Calculated properties

1. 3R-TaS2 (R3m), sheet, 1 layer: DFT (PBE) density of states within about 0.2 eV of the Fermi level 0.732 states/eV per atom
2. B2 ScAg(110) slab, 14.6 Å thick film: DFT (PBE) density of states within about 0.2 eV of the Fermi level 1.049 states/eV per atom